DFT results

RhIr<sub>8</sub>HgAl<sub>8</sub> (P4/nmm); r2SCAN; formation energy: -0.92 eV per atom
Cu<sub>2</sub>CdGe<sub>3</sub>S<sub>8</sub> (P-4), light: sun, lifetime: 1, gap: HSE06, bands: semilocal; a photovoltaic cell's simulation (drift-diffusion, with HSE06's gap and AMSET on r2SCAN's bands); η<sub>cell</sub> under solar irradiation: 10.9 %; open-circuit voltage under solar illumination: 1.51 V; short-circuit current per unit incident power under solar illumination: 85 mA/W; fill factor under solar illumination: 85 %
SiB<sub>12</sub>C<sub>2</sub> (Cm); r2SCAN; mass density: 2.53 g/cm^3; decomposition energy (negative if stable): -8 meV per atom; cohesive energy: 6.39 eV per atom
MoO3 (P63cm), (21-30) surface; r2SCAN; specific surface energy: 0.60 J m⁻²